Calculations on Si3H8* → SiH3SiH2SiH2* + H* on O-precovered, Si-terminated tetragonal WSi2(112) (12.9 O/nm²) (1.24 nm² cell) with RPBE//rev-vdW-DF2 (remark: not checked against measurements; the surface itself rearranges; it may split as it lands; may include a further rebuilding of the surface) yield a reaction energy for separately adsorbed reactants and products of -0.10 eV.
Calculations on the reaction Hf(cyclo[CCHCHCHCH])(CH3)2(Cp)* → Hf(CH3)2(Cp)* + cyclo[CCHCHCHCH]* on Hf/N-terminated HfN(100) with r2SCAN+rVV10//rev-vdW-DF2 (remark: this method puts whole depositions too far uphill) yield a reaction energy for separately adsorbed reactants and products of 0.31 eV.